Calculated properties

1. Zn4SeS3 (P-43m), substitutional Cd on the Zn site, alloy with an ordered atomic arrangement: r2SCAN Bader charge of the Cd atom in charge state 0 0.89 e